Simulation summary

When LaO12Ta4 (Im-3m) is calculated with r2SCAN meta-GGA, the density of states at the Fermi level with spin-orbit coupling is 0.20 per eV per atom and the SOC-corrected cohesive energy is 7.07 eV/atom.

We ran r2SCAN+rVV10 shifted to the HSE06 gap on BFrNa2S3 (Pmmn) and found that its lowest photon energy with direct absorption coefficient α_dir ≥ 1 μm⁻¹ is 4.27 eV, its calculated offset of the absorption onset above the band gap is 0.82 eV, its lowest photon energy with direct absorption coefficient α_dir ≥ 10 μm⁻¹ is 4.51 eV, its direct contribution to the absorption coefficient at 589 nm is 0.00 per μm and its ideal solar cell efficiency η (thickness L = 0.5 μm, direct absorption) is 0.2 %.

When As2Ni4Sr (Cmmm) is calculated with r2SCAN meta-GGA, the principal component of the electric field gradient at the strontium site is -3.35 ×10²¹ V/m², the electric field gradient asymmetry η at the strontium nucleus is 0.20, the magnitude of the Sr quadrupole coupling constant is 24.7 MHz, the highest Sr NQR frequency is 4.11 MHz, the principal component of the electric field gradient at the arsenic site is 6.31 ×10²¹ V/m² and the electric field gradient asymmetry η at the arsenic nucleus is 0.14.

We ran r2SCAN meta-GGA on AgF6Pd2 (C2/m) and found that its principal component of the electric field gradient at the silver site is -4.69 ×10²¹ V/m² and its electric field gradient asymmetry η at the silver nucleus is 0.09.